hydroxylated monoclinic HfO2(-111) slab carrying 2.3 bridging and 2.3 terminal OH groups per square nanometer, band of the bend of SiH bonded to Hf and two O (mixed with the antisymmetric Hf-O stretch of O bonded to three Hf and Si; wag of H bonded to Hf and Si; one mode per cell) at the reacting site after the step O-H* + SiH3(NSi2H6) → O-SiH3* + disilazane, 1.3 nm² surface cell / r2SCAN+rVV10 (remark: such values missed their lab check in r2SCAN+rVV10; the product may have lower forms; less sure, as it couples to atoms that were held) / harmonic wavenumber 672 cm-1 / harmonic wavenumber with D in place of H 608 cm-1
α-cristobalite SiO2(101) with 4.9 single silanols per nm², band of the Si-O stretch of OH bonded to Si (mixed with the motion of the slab's own bonds; bend of OH bonded to Si; the higher in wavenumber of 2 such; one mode per cell) at the reacting site after the step O-HfI3* + H → O-HfI2* + HI (earlier: HfI4 binds at O-H and loses I as HI), 1.6 nm² cell / rev-vdW-DF2 (remark: such values missed their lab check in r2SCAN+rVV10; the product may have lower forms) / harmonic wavenumber 940 cm-1
hydroxylated alpha-Al2O3 (0001) carrying 15.3 × 10¹⁴ bridging OH/cm², band of the O-H stretch of hydrogen-bonded OH bonded to two Al (3 modes per cell) at the reacting site after the step O-H* + SiCl4 → O-SiCl3* + HCl, 1.4 nm² surface cell / rev-vdW-DF2 (remark: such values missed their lab check in r2SCAN+rVV10; the product may have lower forms) / harmonic wavenumber (intensity-weighted mean) 3650 cm-1
Si(111) with each topmost Si atom capped by a single OH group, band of the O-H stretch of OH bonded to Si (one mode per cell) at the reacting site after the step O-H* + MoO2Cl2 → O-MoO2Cl* + HCl, 1.2 nm² surface cell / rev-vdW-DF2 (remark: an idealized termination; the product may have lower forms) / harmonic wavenumber 3619 cm-1
wurtzite GaN in P63mc, N on Ga's site, charge +3, Cs symmetry, local vibrational mode: the 2nd highest of 6 / HSE06 at r2SCAN's lattice / harmonic wavenumber 973 cm-1
bare Ru(0001) surface, band of the skeletal bend at Ru bonded to C and 9 Ru (mixed with the skeletal bend at CH2 bonded to C and three Ru; antisymmetric Ru-C stretch of CH2 bonded to C and three Ru; 2 modes per cell) at the reacting site after the step ZnEt* → Zn* + Et* (earlier: ZnEt2 dissociates at its bond to Et), 1.0 nm² surface cell / DFT-PBEsol (remark: such values missed their lab check in r2SCAN+rVV10; the product may have lower forms) / harmonic wavenumber (intensity-weighted mean) 333 cm-1
zincite (ZnO), Sn–Si complex (Sn(Zn)–Si(Zn)), charge +2, Cs symmetry, local vibrational mode: the 3rd highest of 6 / DFT-r2SCAN (remark: its lab check passed, but had no case like this) / harmonic wavenumber 816 cm-1 / harmonic wavenumber (³⁰Si in place of ²⁸Si at the defect's Si) 805 cm-1
a-InGaZnO4 with 6.9 surface OH sites per nm², band of the antisymmetric Si-C stretch of CH3 bonded to Si (mixed with the rock of CH3 bonded to Si; skeletal bend at Si bonded to two C, N and O; one mode per cell) at the reacting site before the step O-H* + O-SiMe2(NMe2)* → (O)2SiMe2* + HNMe2 (earlier: SiMe2(NMe2)2 binds at O-H and loses NMe2 as HNMe2), 1.2 nm² surface cell / rev-vdW-DF2 (remark: such values missed their lab check in r2SCAN+rVV10; one small patch, and a learned potential made the glass) / harmonic wavenumber 780 cm-1
AlN(10-10), with one OH on each top Al and one H on each top N, band of the antisymmetric C-H stretch of CH3 bonded to N (the lower in wavenumber of 2 such; 5 modes per cell) at the reacting site after the step O-H* + Hf(NMe2)4 → O-Hf(NMe2)3* + HNMe2, 0.9 nm² cell / rev-vdW-DF2 (remark: the product may have lower forms) / harmonic wavenumber (intensity-weighted mean) 2864 cm-1
β-Si3N4(0001) surface terminated with 6.0 NH2 and 6.0 NH per nm², band of the antisymmetric Si-N stretch of NH bonded to two Si (2 modes per cell) at the reacting site after the step N-H* + HfI4 → N-HfI3* + HI, 1.5 nm² surface cell / r2SCAN+rVV10 (remark: such values missed their lab check in r2SCAN+rVV10; the product may have lower forms) / harmonic wavenumber (intensity-weighted mean) 953 cm-1
bare Mo(110), band of the N-H stretch of NH bonded to C and two Mo (one mode per cell) at the reacting site after the step aniline → NHPh* + H* (aniline dissociates at a bond to H), 1.1 nm² cell / rev-vdW-DF2 (remark: such values missed their lab check in r2SCAN+rVV10; the product may have lower forms) / harmonic wavenumber 3291 cm-1
CaF2 in Fm-3m, H–vacancy complex (H(i)–Vac(Ca)), charge -1, C2v symmetry, local vibrational mode: the 3rd highest of 4, a bend or wag of H across its bonds to F and F / DFT-r2SCAN / harmonic wavenumber 1198 cm-1 / harmonic wavenumber (72-site cell, one k-point) 1198 cm-1 / harmonic wavenumber (D in place of the defect's H) 863 cm-1
cubic Sc2O3 in Ia-3, N on O's site next to N on O's site, charge +3, C1 symmetry, local vibrational mode: the only one, mainly a stretch of N-N / HSE06 at r2SCAN's lattice (remark: its lab check passed, but had no case like this) / harmonic wavenumber 2002 cm-1
beta-SiC, O–C complex (O(C)–C(Si)), 3C polytype, charge +1, C3v symmetry, local vibrational mode: the highest of 2, mostly of atoms other than the defect's C and O, in a phonon gap / PBEsol at r2SCAN's lattice (remark: its lab check passed, but had no case like this) / harmonic wavenumber 713 cm-1
bare Ir(111), band of the skeletal bend at C bonded to three C and Pt (mixed with the rock of CH2 bonded to C and Ir; the 3rd highest in wavenumber of 3 such; one mode per cell) at the reacting site after the step Pt(MeCp)Me3 → C9H15Pt* + H* (Pt(MeCp)Me3 dissociates at a C-H bond of the ring's methyl), 1.0 nm² cell / DFT-PBEsol (remark: such values missed their lab check in r2SCAN+rVV10; the product may have lower forms) / harmonic wavenumber 327 cm-1